Q: What does r2SCAN+rVV10 give for CeP in Fm-3m?
A: The net magnetic moment μ is 0.4 μB per atom.

Q: What does r2SCAN+U give for W4MgO12 in P1?
A: The net magnetic moment μ is 0.0 μB per atom.

Q: What does r2SCAN meta-GGA give for Ga3Cr4Ti2C3 in C2/c?
A: The net magnetic moment μ is 0.0 μB per atom.

Q: What does r2SCAN+U give for CaLaFeMoO6 in Pc?
A: The net magnetic moment μ is 0.3 μB per atom.

Task: estimate the r2SCAN meta-GGA result for NiMnYGe2 in I-4m2.
Answer: net magnetic moment μ 0.8 μB per atom

Q: What does r2SCAN meta-GGA give for Na3Y2US6 in C2/m?
A: The net magnetic moment μ is 0.0 μB per atom.

Q: What does r2SCAN meta-GGA give for ScInIrO6 in P-31c?
A: The net magnetic moment μ is 0.0 μB per atom.

Task: estimate the r2SCAN meta-GGA result for V12Ge3Si in Pmmm.
Answer: net magnetic moment μ 0.1 μB per atom

Task: estimate the r2SCAN meta-GGA result for RuCrV in P4/nmm.
Answer: net magnetic moment μ 0.0 μB per atom

Task: estimate the r2SCAN+U result for MgCr2O9P2 in Pnma.
Answer: net magnetic moment μ 0.4 μB per atom

Q: What does r2SCAN+U give for MoULaO6 in P-31c?
A: The net magnetic moment μ is 0.0 μB per atom.

Q: What does r2SCAN+U+rVV10 give for MoHgCl5 in P-1?
A: The net magnetic moment μ is 0.0 μB per atom.

Q: What does r2SCAN meta-GGA give for inverse spinel In2NiS4 in Imma?
A: The net magnetic moment μ is 0.0 μB per atom.

Q: What does r2SCAN meta-GGA give for Cr2VB6 in P6/mmm?
A: The net magnetic moment μ is 0.0 μB per atom.

Task: estimate the r2SCAN+rVV10 result for RuCaLi2Cl8 in P-1.
Answer: net magnetic moment μ 0.0 μB per atom

Task: estimate the r2SCAN meta-GGA result for NbNi12Zn3 in P4/mmm.
Answer: net magnetic moment μ 0.2 μB per atom

Task: estimate the r2SCAN meta-GGA result for Li2CeYSe4 in P2/m.
Answer: net magnetic moment μ 0.1 μB per atom

Task: estimate the r2SCAN+U result for MnMgAgCl6 in P-31c.
Answer: net magnetic moment μ 0.4 μB per atom

Q: What does r2SCAN+rVV10 give for Pa3NaRb4Se8 in R-3m?
A: The net magnetic moment μ is 0.0 μB per atom.

Q: What does r2SCAN+U+rVV10 give for Tl2MnCrBr6 in I4/m?
A: The net magnetic moment μ is 0.0 μB per atom.

Q: What does r2SCAN meta-GGA give for Pd2V3Ti3 in R32?
A: The net magnetic moment μ is 0.0 μB per atom.

Task: estimate the r2SCAN+U result for V5W3O20 in P1.
Answer: net magnetic moment μ 0.1 μB per atom

Task: estimate the r2SCAN meta-GGA result for GaAgY3 in Cmcm.
Answer: net magnetic moment μ 0.0 μB per atom

Q: What does r2SCAN+U give for RaFeAtO6 in P312?
A: The net magnetic moment μ is 0.0 μB per atom.

Q: What does r2SCAN+U give for CrCoMg14O16 in P4/mmm?
A: The net magnetic moment μ is 0.2 μB per atom.

Q: What does r2SCAN meta-GGA give for Cr4InNiS8 in F-43m?
A: The net magnetic moment μ is 0.0 μB per atom.

Q: What does r2SCAN+U give for MgZn2MnO4 in I-42m?
A: The net magnetic moment μ is 0.0 μB per atom.

Task: estimate the r2SCAN meta-GGA result for NiNa2KO2 in I4/mmm.
Answer: net magnetic moment μ 0.0 μB per atom

Task: estimate the r2SCAN meta-GGA result for GdPt2AlSi in P4/nmm.
Answer: net magnetic moment μ 0.0 μB per atom

Q: What does r2SCAN meta-GGA give for Y13Gd3O24 in C2?
A: The net magnetic moment μ is 0.2 μB per atom.

Task: estimate the r2SCAN+U result for VScO3 in R-3.
Answer: net magnetic moment μ 0.4 μB per atom

Q: What does r2SCAN+rVV10 give for RaPuBr6 in R-3?
A: The net magnetic moment μ is 0.5 μB per atom.